Compound; Space group; Theory; V/N [A^3/atom]
Al2Au2TiZr; C2/m; GGA-PBEsol; 16.9
Hg2Ag4CaSr5; C2/m; HSE; 30.7